DFT results

crystal; space group; system; method; remark; result
β-Ga2O3; C2/m; (Zr_Ga + O_i) complex, charge -1, on the Ga site with 6 O at 1.94 to 2.07 Å, atom: Zr with 7 O at 2.04 to 2.33 Å, part of the defect; PBEsol ΔSCF on r2SCAN geometries; such values missed their lab check, which had only other elements; ΔE_B(Zr 3d) relative to Zr_Ga (q = +1) -1.57 eV
ZrSiO4; I4_1/amd; (V_O + V_O) complex, charge -2, atom: Zr with 5 O at 2.14 to 2.52 Å and 1 Si at 2.69 Å, 1.7 Å from the defect; r2SCAN ΔSCF; "such values missed their lab check, which had only other elements; less sure, as charge may have moved towards the hole"; "Zr 3d core-level shift relative to the perfect crystal -3.33 eV; final-state contribution to the Zr 3d core-level shift relative to the perfect crystal -1.12 eV"
hexagonal La2O3; P-3m1; Zr on La's site, charge -1, atom: Zr with 5 O at 2.07 to 2.24 Å, part of the defect; r2SCAN ΔSCF; such values missed their lab check, which had only other elements; "ΔE_B(Zr 3d) relative to Zr_La (q = +1) -1.85 eV; initial-state contribution to the Zr 3d core-level shift relative to substitutional Zr on the La site in charge state +1 -1.01 eV; final-state relaxation contribution to the Zr 3d BE shift (reference: Zr on the La sublattice at charge +1) -0.84 eV"
monoclinic ZrO2; -; (N_O + Sr_Zr) complex, charge -1, on the O site with 3 Zr at 2.05 to 2.16 Å, atom: Zr with 6 O at 1.97 to 2.42 Å and 1 N at 2.13 Å, 2.1 Å from the defect; HSE06 ΔSCF on r2SCAN geometries; such values missed their lab check, which had only other elements; Zr 3d core-level shift relative to the perfect crystal -0.64 eV
amorphous ZrO2 on amorphous Al2O3; -; "Zr atom (bonded to 6 O at 2.00 to 2.40 Å and 1 Al at 3.20 Å; 2.0 Å from the defect's centre; 0.4 Å into the amorphous ZrO2 from the interface) at an O vacancy (charge +1; spin moment 1 μB; 0.5 Å into the amorphous Al2O3 from the interface) in a stack"; r2SCAN ΔSCF on HSE06 geometries; "atoms' shifts narrowly missed their lab check; one small model of the interface; the mean of any spin-split line"; Zr 3d binding energy shift relative to the average inside the defect-free amorphous ZrO2 0.12 eV
o-Hf0.5Zr0.5O2(100) on a-SiO2; -; "Zr atom (bonded to 6 O at 2.10 to 2.30 Å and 1 Cl at 2.42 Å; bonded to the added Cl; 1.7 Å into the orthorhombic Hf0.5Zr0.5O2 from the interface) at an O vacancy with added Cl (charge 0; spin moment 1 μB; 0.6 Å into the orthorhombic Hf0.5Zr0.5O2 from the interface) in a stack"; HSE06 ΔSCF; "atoms' shifts narrowly missed their lab check; one small model of the interface; the alloy is an ordered stand-in; the mean of any spin-split line"; Zr 3d core-level binding energy shift, referenced to the mean line inside orthorhombic Hf0.5Zr0.5O2 without the defect -2.07 eV